1. the reaction TiF4(g) + 5/2 [AlI3]2(g) + 13/2 H2(g) → Al3Ti(s) + 2 AlF2I(g) + 13 HI(g): CCSD(T) with measured sublimation enthalpies and rev-vdW-DF2's formation energy of the solid heat of reaction at 298 K (ΔH) 13.22 eV
2. amorphous indium gallium zinc oxide with an atomic ratio of In:Ga:Zn = 3:1:1, In atom (bonded to 6 O; 3.84 Å from the defect) at interstitial H (charge -1; as H on metal; nearest metals Zn at 1.6 Å, Zn at 1.7 Å, In at 2.6 Å, In at 2.7 Å and In at 3.5 Å): HSE06 on r2SCAN geometries (remark: such values missed their lab check, which had only other elements; a learned potential made the glass; usually not the lowest form at this charge; includes a lasting rearrangement of the glass) ¹¹⁵In C_Q 180 MHz
3. *N<sub>2</sub>H<sub>4</sub> + *Cl → *NH<sub>2</sub>NH + *HCl on Ni(111): RPBE//rev-vdW-DF2 (remark: not checked against measurements) reaction energy with each species adsorbed separately 1.05 eV
4. Si–N bond cleavage by aqueous HF<sub>2</sub>⁻ in the silicon nitride cluster model Si(NH<sub>2</sub>)<sub>2</sub>(OH)-NHSiH<sub>3</sub>, 3 added explicit waters, c(etchant) = 1 mol/L, along the associative path: ωB97M-V/SMD//B3LYP-D4 (remark: this method missed its lab check; in ωB97M-V/SMD it lies below a neighboring minimum, so is no barrier from that side) ΔG of TS2 vs. separated reactants (H transfer, 25 °C) 40.2 kJ/mol, ΔG(separated reactants → H-transfer TS3) at 25 °C 42.5 kJ/mol, ΔG<sub>TS4</sub> relative to the sum of the isolated reactants (Si-N scission, T = 25 °C) 2.7 kJ/mol
5. molecular O<sub>2</sub> trapped interstitially in an amorphous In/Ga/Zn oxide, In:Ga:Zn = 4:2:3, at a site beside a void where it rests at charge 0 as a triplet O2 molecule, with O bonded to In at 2.51 Å, In at 2.64 Å, and O bonded to no metal, Fermi level at the conduction band minimum, against O2 gas: DFT-r2SCAN (remark: a learned potential made the glass; not checked against measurements, and a related check on crystals missed; without dispersion; one site in one model) formation energy at charge 0 1.32 eV, formation energy at charge -1 0.84 eV, formation energy at charge -2 0.83 eV
6. CaTl3 [Pm-3m]: RPBE + Boltzmann transport with electron-phonon scattering (remark: the same calculation in r2SCAN missed its lab check) intrinsic (phonon-limited) resistivity ρ at 295 K 22.0 μΩ·cm, electron mean free path λ at 295 K, from the ρλ product and the phonon-limited resistivity 4.82 nm
7. Pca2_1 ZrO<sub>2</sub>:(Y,Ge) with 6.25% Y and 3.12% Ge on the cation sublattice and 1.56% charge-compensating V_O on the O sublattice, stress-free, single Zr<sub>29</sub>Y<sub>2</sub>GeO<sub>63</sub> special quasirandom structure, collective polarization reversal through the Pbcm intermediate with oxygen crossing the cation planes: DFT-PBEsol (remark: the same calculation in r2SCAN+rVV10 missed its lab check; real films switch at far lower fields) homogeneous-switching coercive field from the path's steepest slope, forward 17.6 MV/cm, intrinsic E<sub>c</sub> from the steepest slope of the path (backward) 15.9 MV/cm
8. the reaction SiH2CH3* → SiHCH3* + H* on Mo(110): harmonic transition-state theory on optB88-vdW//rev-vdW-DF2 (remark: the same calculation in rev-vdW-DF2 missed its lab check on barriers) log10(k<sub>1</sub>/s⁻¹), forward step, T = 200 °C 12.9, log10(k<sub>1</sub>/s⁻¹), forward step, T = 300 °C 13.0, log10(k<sub>1</sub>/s⁻¹), forward step, T = 400 °C 13.1, log10 of the site-normalized backward rate constant in s⁻¹ at unit coverages, 300 °C 9.5
9. gas-phase ion-pair formation e⁻ + GeMe2(SiH3) → GeMe(SiH3)⁺ + CH3⁻ + e⁻: CCSD(T)//ωB97X-D3(BJ) (remark: not checked against measurements) thermodynamic threshold energy at 0 K 9.98 eV
10. gaseous GaCl3(thf), name: trichloro(tetrahydrofuran)gallium: binary-encounter-Bethe (BEB) theory on Hartree-Fock orbitals with an ωB97M-V threshold (remark: not checked against measurements) electron-impact TICS at 12 eV 0.132 Å², electron-impact TICS at 15 eV 2.15 Å², electron-impact TICS at 20 eV 6.92 Å², electron-impact TICS at 30 eV 14.0 Å², electron-impact TICS at 50 eV 20.3 Å², electron-impact TICS at 70 eV 21.9 Å²
11. hexafluorobutadiene adsorbed on fluorinated monoclinic HfO2(001), with 7.6 bridging F per nm², not dissociated, surface concentration 0.95E14 cm-2: RPBE-D3//r2SCAN+rVV10 (remark: not checked against measurements; one of several forms of this termination; the surface is metastable, as it has a lower form; at best metastable, as a reacted form is lower in r2SCAN+rVV10) E<sub>slab</sub>+ads − E<sub>slab</sub> − E<sub>ads</sub>,free 0.30 eV
12. neutral Al atom interacting with a neutral Si atom in vacuum, state: lowest found, energy reference: free atoms: scalar-relativistic Hartree-Fock (remark: not checked against measurements) V(r = 0.9 Å) 74.24 eV, V(r = 1 Å) 51.29 eV, V(r = 1.1 Å) 36.54 eV, V(r = 1.2 Å) 26.47 eV, V(r = 1.3 Å) 19.26 eV, V(r = 1.4 Å) 13.59 eV
13. a-In-Zn-O (cation ratio In:Zn = 1:1), O atom (bonded to 2 In and 2 Zn at 1.92 to 2.36 Å), pristine, quenched model 1: r2SCAN with semicore states (remark: such values missed their lab check; a learned potential made the glass) ¹⁷O C_Q 2.72 MHz
14. Cl-covered Si<sub>0.5</sub>Ge<sub>0.5</sub>(100) surface (2×1, 1 Cl on each dimer atom), etch step (*Ge)2(*SiCl)GeCl + HCl(g) → (*Ge)(*SiCl)GeCl2 + *GeH (HCl breaking the Ge-Ge back bond), Ge site, nearest neighbors before the step: Cl 2.16 Å, Ge 2.44 Å, Ge 2.45 Å, Si 2.47 Å, bond broken: 2.45 Å, cell area: 1.22 nm²: r2SCAN+rVV10 (remark: one random arrangement of the alloy) Ge-Cl distance at the transition state (a bond that the reaction forms) 2.48 Å, Ge-H distance at the transition state (a bond that the reaction forms) 2.00 Å, scissile Cl–H bond length in the transition structure 1.42 angstrom, TS bond distance of the Ge–Ge bond cleaved in the reaction 2.96 angstrom, lower bound on the magnitude of the TS imaginary frequency 373 cm-1
15. a-SiBCN (8 at.% H, Si<sub>28</sub>B<sub>24</sub>N<sub>54</sub>C<sub>8</sub>H<sub>10</sub> supercell), one HF molecule, min.-energy site, 1 cell, d(center–nearest atom) = 2.51 Å in pristine glass, min. contact d(H···N) = 1.53 Å: PBE0-D3(BJ) on r2SCAN+rVV10 geometries (remark: not checked against measurements; the glass is a bond-switching model; for the intact gas, which may also react with the glass) insertion energy (from the gas phase, negative when bound) -0.82 eV
16. Ta_6 adsorbed on pristine β-Mo<sub>2</sub>N(001), not reacted with the substrate: r2SCAN+rVV10 (remark: this method missed its lab check; a larger cell may hold a lower, longer shape; rests on an intact structure that is metastable against reacting with the surface; the slab's magnetism may be an artefact) energy of the heaped or upright form less the flat-lying form 0.45 eV
17. single Sn atom adsorbed on a suspended 2H-MoS<sub>2</sub> monolayer: DFT-HSE06 (remark: such sites, shapes and spins missed their lab check) out-of-plane height of Sn above the monolayer's outer atomic plane in the +1 charge state 2.18 angstrom, Bader charge of the Sn atom in charge state +1 0.81 e, net spin polarization N_↑ − N_↓ in the 0 charge state 2 Bohr magnetons, distance from Sn to the nearest S atom, charge state q = 0 2.54 angstrom, out-of-plane height of Sn above the monolayer's outer atomic plane in the 0 charge state 2.54 angstrom, Bader charge of the Sn atom in charge state 0 0.35 e
18. gas-phase reaction Bi(SiH3)Cl2 → BiCl2 + SiH3: ωB97M-V//PBE0-D3(BJ) (remark: not checked against measurements) bond dissociation energy at 298 K (as an enthalpy) 198.8 kJ/mol, reaction free energy at 298 K and 1 bar 153 kJ/mol, reaction free energy at 500 K and 1 bar 121 kJ/mol, reaction free energy at 700 K and 1 bar 89 kJ/mol
19. the gas-phase abstraction SiHCl3 + CH3 → SiCl3 + CH4: r2SCAN-D4//ωB97X-D3(BJ) 298 K reaction enthalpy -55.0 kJ/mol
20. indium gallium zinc oxide [#160], Pt-for-In substitution, ordered cell, q = +1, no phonon-electron scattering, n<sub>def</sub> = 1e20 cm⁻³, isotropic average: r2SCAN + T-matrix and Boltzmann transport (remark: this method missed its lab check on dopants that give free carriers; the real, disordered material conducts heat much less well) LTC at 300 K with the defect modelled solely by its mass difference ΔM 22.4 W m⁻¹ K⁻¹
21. initially bare (110)-oriented rutile TiO<sub>2</sub> after replacement of 5.2 × 10¹⁴ O atoms/cm² with 2 Cl per atom removed, 1.15 nm² surface cell: r2SCAN+rVV10 (remark: a rebuilt layer, which a real surface needn't reach; from a provisional projection; sensitive to the slab's thickness) initial-state average ICOHP of the back bonds to O left unbroken, for surface Ti that gains 1 added Cl neighbours -4.24 eV, final-state average ICOHP of the unbroken back bonds to O of surface Ti atoms having 1 added Cl neighbors -4.51 eV
22. intermediate in the aqueous cleavage of the Si-O bond of Si(OH)3-OSi(OH)3 (a cluster model of SiO2) by water (helped by H2PO4⁻), 3 further explicit waters, etchant at 1 mol/L, associative path; at this point: adduct: B3LYP-D4/C-PCM Si–O distance to the leaving group 1.805 angstrom
23. one N atom replacing one O atom in amorphous In-Ga-Zn oxide (In:Ga:Zn atomic ratio 1:3:2), site: O, original bonds: O–Ga 1.85 Å, O–Ga 1.87 Å, O–Ga 1.89 Å: HISS (remark: a learned potential made the glass; not checked against measurements, and a related check on crystals missed; one site in one model) (+/-) transition level below the conduction band 1.82 eV, (+/-) transition level above the valence band 1.86 eV
24. gas-phase dissociation Si(NEt2) → Si + NEt2: ωB97M-V//ωB97X-D3(BJ) (remark: not checked against measurements) ΔE<sub>diss</sub>(0 K) 3.88 eV
25. the gas-phase ligand exchange ZrCl4 + SiH2Cl2 → ZrHCl3 + SiHCl3: PW6B95-D3(BJ)//ωB97X-D3(BJ) (remark: not checked against measurements; the saddle lies below the separated products; a lower saddle may exist) enthalpy of the singlet transition state relative to the separated reactants at 298 K 85.8 kJ/mol
26. molybdenum disilicide [#139], γ-line for a rigid shift of 1/2[1-11] on the (110) plane, glide-plane interlayer distance 2.25 Å, biaxially stretched by 2% parallel to the slip plane: DFT-r2SCAN (remark: not checked against measurements) γ<sub>us</sub> (normal and lateral relaxation) 2115 mJ/m², position of the unstable stacking fault as a fraction of the slip vector (normal and lateral relaxation) 0.28
27. vacuum-separated Hf<sub>0.5</sub>Zr<sub>0.5</sub>O<sub>2</sub> (001) slab containing 6 cation planes and constructed from the tetragonal structure (space group P42/nmc), indexing cell: 3.6 × 3.6 × 5.2 Å, cation order: alternating Hf/Zr planes, H<sub>2</sub>O coverage: 2 per 26 Å² cell on each face: HSE06 on r2SCAN+rVV10 geometries (remark: not checked against measurements; it may have no barrier to the lower form; sensitive to the arrangement of H; only metastable; the k-mesh can miss a band edge) E<sub>ea</sub> relative to the bulk conduction-band edge (mean of both sides) 1.35 eV
28. Ge_DB (three Ge neighbors) in the vicinity of the interface between N-containing GeO<sub>2</sub> and Ge(001), 0.9 Å into the Ge from interface 2, total charge 0, reaction: Ge• + H2 → Ge-H + H: LC-ωPBE + transition-state theory with a kT/h prefactor (remark: one path at one site in one model; the released atom ends up bonded, not free; not checked against measurements) log10 of the forward rate constant (s⁻¹) from the ZPE-corrected barrier at 125 °C -3.8, log10 of the forward rate constant (s⁻¹) from the ZPE-corrected barrier at 400 °C 3.3, common logarithm of the zero-point-corrected back-reaction rate in s⁻¹ at 125 °C 5.4, common logarithm of the zero-point-corrected back-reaction rate in s⁻¹ at 400 °C 8.7
29. *(CH<sub>3</sub>)<sub>3</sub>CN → *CH<sub>3</sub>C(CH<sub>2</sub>)(CH<sub>3</sub>)N + *H on Mo<sub>3</sub>Si(110) (Si-terminated): RPBE//rev-vdW-DF2 (remark: not checked against measurements) reaction energy with each species adsorbed separately 0.46 eV
30. fluorinated wurtzite ZnO (10-10) surface with an F coverage of 11.9 nm⁻², ligand transfer F* + SOCl2 → Cl* + SOFCl, which hands Cl to a top Zn atom (originally bonded to 4 F and 1 O), 1.34 nm² surface cell: transition-state theory on RPBE//r2SCAN+rVV10 (remark: r2SCAN+rVV10 missed its lab check on barriers; the products lie above the transition state; the surface is metastable, as it has a lower form) log10 of the rate of passing over the activation barrier in s⁻¹ per available site, gas reactant at 1 Torr, 150 °C -20.3, log10 of the rate of passing over the activation barrier in s⁻¹ per available site, gas reactant at 1 Torr, 250 °C -16.4, log10 of the rate of passing over the activation barrier in s⁻¹ per available site, gas reactant at 1 Torr, 350 °C -13.6
31. amorphous SiO<sub>2</sub> bearing 4.1 silicon-bound CH<sub>3</sub> groups per square nanometer, Cl atom (bonded to Si of the surface) of reacted SiCl4 (split into Cl3Si (on O) and Cl (on Si)), at a coverage of 0.69/nm²: r2SCAN ΔSCF on r2SCAN+rVV10 geometries (remark: its lab check passed, but had no case like this; one small patch, and a learned potential made the glass; other products may be lower) Cl 2p3/2 XPS binding energy referred to the vacuum level of the surface before adsorption and calibrated to a single measured peak 205.20 eV
32. wurtzite AlN with Be on 16.7% of the cation sites and Hf on 16.7% of the cation sites, stress-free, one quasi-random Al32Be8Hf8N48 cell: DFT-HSE06 piezoelectrically stiffened longitudinal sound velocity along the c axis 7.99 km/s